Simulation summary

formula; symmetry; system; functional; minimum Ge/In site-exchange energy [eV]
Ag2In2GeSe6; Cc; elements: Ge and In; r2SCAN; 1.18